Computed values

AlScCu2Cl8 (C2)
functional: evGW0@PBEsol
computed band gap: 5.28 eV